Computed values

* amorphous SiO2 surface with an OH density of 4.1 nm⁻², bis(ethylcyclopentadienyl)ruthenium adsorbed on a full inhibitor layer of 2,2,6,6-tetramethyl-3,5-heptanedione (enol) (bound by Hthd + OH* → C11H19O2* + H2O; 1.4 per nm²), less one molecule per cell,, 1.45 nm² cell: transition-state theory on r2SCAN+rVV10 (remark: not checked against measurements; one patch of a glass that a learned potential made; the slab has a lower form; with estimated vibrations) Arrhenius desorption activation energy of the intact molecule at 250 °C 0.88 eV, log10 of the desorption prefactor of the molecularly adsorbed species in s⁻¹ at 250 °C 18.2, common logarithm of k_des in s⁻¹ for the molecularly adsorbed species leaving intact at 150 °C 7.7, common logarithm of k_des in s⁻¹ for the molecularly adsorbed species leaving intact at 250 °C 9.8, common logarithm of k_des in s⁻¹ for the molecularly adsorbed species leaving intact at 350 °C 11.1